First-principles data

## otherwise clean GaN(10-10), reaction H* + H* → H2(g) (recombinative desorption) at two top atoms that face each other across a trough (Ga-H and N-H), 1.32 nm² cell
r2SCAN+rVV10 results
Bader charge of reacting Ga (TS): 1.59 e
Bader charge of reacting N (TS): -1.55 e